Computed values

| Crystal | Case | Theory | Remark | Result |
|---|---|---|---|---|
| a-C:H with 36 at.% H (modeled as C96H54) | one NH3 molecule, at one cell's bottleneck, in a ring of 27 C atoms, centred 1.45 Å from the nearest atom of the undisturbed glass, closest contact H to H 1.68 Å | r2SCAN+rVV10 | not checked against measurements; the glass is a bond-switching model; for the intact gas, which may also react with the glass | activation energy for permeation, from the gas phase to the top of the easiest path through the glass 1.53 eV; diffusion barrier (highest point on the lowest-barrier path through the glass, relative to the lowest-energy site) 1.64 eV; ZPVE contribution to the permeation energy barrier 0.12 eV |
| B- and P-doped silica glass with B:P:Si = 3:2:14 (simulated as Si28B6P4O75) | one N2 molecule, at one cell's bottleneck, in a ring of 5 Si, 1 B, 1 P and 7 O atoms, centred 2.26 Å from the nearest atom of the undisturbed glass, closest contact N to B 2.54 Å | rev-vdW-DF2 on r2SCAN+rVV10 geometries | not checked against measurements; the glass is a bond-switching model | activation energy for permeation, from the gas phase to the top of the easiest path through the glass 0.80 eV; diffusion barrier (highest point on the lowest-barrier path through the glass, relative to the lowest-energy site) 0.99 eV |
| hydrogenated amorphous silicon carbonitride (SiCN:H) with 21% H (modelled as Si46N32C26H28) | one H2 molecule, at one cell's bottleneck, in a ring of 8 Si, 4 C and 4 N atoms, centred 1.62 Å from the nearest atom of the undisturbed glass, closest contact H to H 1.57 Å | r2SCAN+rVV10 | not checked against measurements; the glass is a bond-switching model; for the intact gas, which may also react with the glass | activation energy for permeation, from the gas phase to the top of the easiest path through the glass 0.59 eV; diffusion barrier (highest point on the lowest-barrier path through the glass, relative to the lowest-energy site) 0.74 eV; ZPVE contribution to the permeation energy barrier 0.12 eV |
| a-Al2SiO5 | one triplet O2 molecule, at one cell's bottleneck, in a ring of 4 Al, 2 Si and 6 O atoms, centred 1.77 Å from the nearest atom of the undisturbed glass, closest contact O to O 2.41 Å | rev-vdW-DF2 on r2SCAN+rVV10 geometries | not checked against measurements; a learned potential made the glass; the search can miss sites where the gas takes an electron or reacts | activation energy for permeation, from the gas phase to the top of the easiest path through the glass 1.80 eV; diffusion barrier (highest point on the lowest-barrier path through the glass, relative to the lowest-energy site) 1.66 eV |
| amorphous SiOCN with 11 at.% H (Si40O40N18C10H14 model) | one HF molecule, at one cell's bottleneck, in a ring of 12 Si, 1 C, 5 N and 6 O atoms, centred 2.33 Å from the nearest atom of the undisturbed glass, closest contact H to H 1.78 Å | r2SCAN+rVV10 | not checked against measurements; the glass is a bond-switching model; for the intact gas, which may also react with the glass; one of the path's saddles is unconfirmed, so the barrier may be too low | activation energy for permeation, from the gas phase to the top of the easiest path through the glass -0.22 eV; diffusion barrier (highest point on the lowest-barrier path through the glass, relative to the lowest-energy site) 0.60 eV; ZPVE contribution to the permeation energy barrier 0.03 eV |
| fluorine-doped silicate glass (SiOF) with 7 at% F (Si36F8O68 supercell) | one Ne atom, at one cell's bottleneck, in a ring of 8 Si and 8 O atoms, centred 1.78 Å from the nearest atom of the undisturbed glass, closest contact Ne to F 2.37 Å | r2SCAN on r2SCAN+rVV10 geometries | not checked against measurements; the glass is a bond-switching model; the top is approximate, as no saddle converged | activation energy for permeation, from the gas phase to the top of the easiest path through the glass 0.43 eV; diffusion barrier (highest point on the lowest-barrier path through the glass, relative to the lowest-energy site) 0.50 eV |
| a-HfSiO4 | one Kr atom | r2SCAN on r2SCAN+rVV10 geometries | not checked against measurements; a learned potential made the glass; in some cells the top is approximate, as no saddle converged | median permeation barrier over 5 cells (highest point on the lowest-barrier path through the glass, relative to the free gas) 3.03 eV; 5-cell median of the bottleneck energy on the easiest diffusion path through the glass, relative to the most stable site 2.49 eV |
| a-ZrO2 | one He atom, at one cell's bottleneck, in a ring of 3 Zr and 3 O atoms, centred 1.29 Å from the nearest atom of the undisturbed glass, closest contact He to O 1.98 Å | rev-vdW-DF2 on r2SCAN+rVV10 geometries | not checked against measurements; a learned potential made the glass; bonds of the glass change | activation energy for permeation, from the gas phase to the top of the easiest path through the glass 2.32 eV; diffusion barrier (highest point on the lowest-barrier path through the glass, relative to the lowest-energy site) 2.12 eV |
| low-density amorphous form of SiO2 | one NH3 molecule, at one cell's bottleneck, centred 2.79 Å from the nearest atom of the undisturbed glass, closest contact H to O 2.28 Å | r2SCAN on r2SCAN+rVV10 geometries | not checked against measurements; the glass is a bond-switching model; what the saddle joins is unconfirmed; the top is approximate, as no saddle converged | activation energy for permeation, from the gas phase to the top of the easiest path through the glass -0.03 eV; diffusion barrier (highest point on the lowest-barrier path through the glass, relative to the lowest-energy site) 0.78 eV |
| amorphous Si-O-C network in which 9% of the atoms are C and none are H (model stoichiometry Si42C10O64) | one He atom, at one cell's bottleneck, in a ring of 10 Si, 1 C and 9 O atoms, centred 2.34 Å from the nearest atom of the undisturbed glass, closest contact He to O 2.38 Å | rev-vdW-DF2 on r2SCAN+rVV10 geometries | not checked against measurements; the glass is a bond-switching model | activation energy for permeation, from the gas phase to the top of the easiest path through the glass 0.15 eV; diffusion barrier (highest point on the lowest-barrier path through the glass, relative to the lowest-energy site) 0.21 eV |
| amorphous SiO2 with one OH group per six Si atoms (Si36O75H6 model) | one Ar atom | r2SCAN on r2SCAN+rVV10 geometries | not checked against measurements; the glass is a bond-switching model | median permeation barrier over 5 cells (highest point on the lowest-barrier path through the glass, relative to the free gas) 1.15 eV; 5-cell median of the bottleneck energy on the easiest diffusion path through the glass, relative to the most stable site 1.21 eV |
| hydrogenated a-SiC containing 42 atom % H (Si40C44H60 supercell) | one HF molecule, at one cell's bottleneck, centred 1.13 Å from the nearest atom of the undisturbed glass, closest contact H to H 1.68 Å | r2SCAN+rVV10 | not checked against measurements; the glass is a bond-switching model | activation energy for permeation, from the gas phase to the top of the easiest path through the glass 0.67 eV; diffusion barrier (highest point on the lowest-barrier path through the glass, relative to the lowest-energy site) 1.20 eV; ZPVE contribution to the permeation energy barrier 0.06 eV |
| porous OSG low-k dielectric (SiCOH) with Si:CH3 = 3:2 (represented by Si27C18O45H54) | one H2 molecule | rev-vdW-DF2 on r2SCAN+rVV10 geometries | not checked against measurements; the glass is a bond-switching model; in some cells a lower path may be missing, or the gas only turns or shifts at the saddle, or the top is approximate, as no saddle converged, or one of the path's saddles is unconfirmed, so the barrier may be too low | median permeation barrier over 5 cells (highest point on the lowest-barrier path through the glass, relative to the free gas) -0.06 eV; 5-cell median of the bottleneck energy on the easiest diffusion path through the glass, relative to the most stable site 0.04 eV |
| organosilicate glass (SiCOH) with one methyl group to three Si (modelled as Si30C10O55H30) | one HCl molecule, at one cell's bottleneck, centred 1.13 Å from the nearest atom of the undisturbed glass, closest contact H to O 1.73 Å | PBE0-D3(BJ) on r2SCAN+rVV10 geometries | not checked against measurements; the glass is a bond-switching model; the top is approximate, as no saddle converged | activation energy for permeation, from the gas phase to the top of the easiest path through the glass 0.44 eV; diffusion barrier (highest point on the lowest-barrier path through the glass, relative to the lowest-energy site) 0.88 eV |
| methyl-terminated OSG (SiCOH) with Me/Si = 1.0 (Si22C22O33H66 cell) | one CO2 molecule, at one cell's bottleneck, centred 1.13 Å from the nearest atom of the undisturbed glass, closest contact O to H 2.30 Å | rev-vdW-DF2 on r2SCAN+rVV10 geometries | not checked against measurements; the glass is a bond-switching model | activation energy for permeation, from the gas phase to the top of the easiest path through the glass 0.58 eV; diffusion barrier (highest point on the lowest-barrier path through the glass, relative to the lowest-energy site) 0.86 eV |
| a-Si2N2O | one Kr atom, at one cell's bottleneck, in a ring of 6 Si, 5 N and 1 O atoms, centred 1.72 Å from the nearest atom of the undisturbed glass, closest contact Kr to Si 2.35 Å | r2SCAN+rVV10 | not checked against measurements; a learned potential made the glass; bonds of the glass change | activation energy for permeation, from the gas phase to the top of the easiest path through the glass 6.46 eV; diffusion barrier (highest point on the lowest-barrier path through the glass, relative to the lowest-energy site) 6.08 eV; ZPVE contribution to the permeation energy barrier 0.03 eV |